According to r²SCAN+rVV10, CaSi7N10 [Pc, #7] has a magnetic moment of 0.00 μB per atom.